Calculated properties

With HSE06, we obtain for La$_2$CaSe$_4$ (I-42d) a theoretical band gap of 2.63 eV.
With the study of doping limits (r2SCAN, against HSE06's band edges), we obtain for Zn$_4$MgO$_5$ (P3m1) a p-type doping limit relative to the valence band maximum of 0.09 eV.
Calculations on rock-salt ScBi (Fm-3m) with r2SCAN yield an incompressibility of 64 GPa.
With r2SCAN, we obtain for Nb$_8$CaO$_{14}$ (Pbam) an incompressibility of 188 GPa.
With r2SCAN, we obtain for the (331) surface of ScTaOs2 (Fm-3m) a work function of 4.12 eV.
Calculations on L21 SnPd$_2$Y with r2SCAN yield a ρ$_{calc}$ of 9.07 g/cm3, an energy above the lowest-energy combination of other phases of 27 meV/atom, an E$_{coh}$ per atom of 4.78 eV atom⁻¹ and a DOS at the Fermi level of 0.46 per eV per atom.
With HSE06, we obtain for NbTiBiO$_6$ (Pna2$_1$) a theoretical band gap of 3.69 eV.
With HSE06 with spin-orbit coupling, we obtain for HgMgSeS (R3m) a theoretical band gap of 1.11 eV.
Calculations on BaMg6O(AsO4)4 (R-3m) with TASK yield a theoretical min. direct gap minus E$_g$ (TASK mGGA) of 0.06 eV.
With r2SCAN, we obtain for ScCuSrTe$_3$ (Cmcm) an incompressibility of 43 GPa.
With r2SCAN+U, we obtain for SnCo$_5$Sr$_{12}$Si$_{12}$O$_{42}$ (P1) an incompressibility of 90 GPa.
With PBEsol, we obtain for Sc$_2$BC$_2$ (I4/mmm) a G of 77 GPa and a modulus of elasticity of 197 GPa.
Calculations on Ba3SrNb2O9 (P63/m) (pair: Ba Sr) with a learned potential, in random cells that it relaxed and DFT didn't yield a MLIP ordering energy (MLIP-relaxed cells, no DFT relaxation) of 34 meV/atom.
With r2SCAN, we obtain for YRh4Ga3 (R-3m) a ρ$_{calc}$ of 9.77 g/cm3, an energy above the lowest-energy combination of other phases of 23 meV/atom, an E$_{coh}$ per atom of 5.09 eV atom⁻¹ and a DOS at the Fermi level of 0.24 per eV per atom.
With DD-RSH-CAM with spin-orbit coupling, we obtain for MoTeSe (Pnma) a theoretical band gap of 1.23 eV.
With r2SCAN, we obtain for the (001) surface of Mg2Zr (C2/m) (remark: on (001), with the saddle 0.22 eV below the gas) a dissociative adsorption barrier of gas-phase H$_2$O (r2SCAN) of 0.00 eV.